Compound	Symmetry	Case	Theory	Remark	Result
monoclinic HfO2	P21/c	Te on O's site, on the O site with 4 Hf neighbours at a mean 2.20 Å, net spin 0 μB at charge +6 and 1 μB at charge +5	DD-r²SCAN	it has rearranged away from the named sites; one charge is never the lowest (negative U); an unsure charge correction; one vibration describes it poorly; such barriers missed their lab check, and real ones can be far lower	Marcus-theory energy barrier to electron capture, initial charge +6 1.03 eV
quartz (SiO<sub>2</sub>)	P3<sub>2</sub>21	Hf<sub>Si</sub>-v<sub>O</sub>, total spin moment of 0 μB in the +2 charge state and 1 μB in the +1 charge state, with a metastable structure in the +1 charge state	HSE	it has rearranged away from the named sites; one charge is never the lowest (negative U); an unsure charge correction; other motions may carry the capture; one vibration describes it poorly; such barriers missed their lab check, and real ones can be far lower	Marcus-theory energy barrier to electron capture, initial charge +2 0.29 eV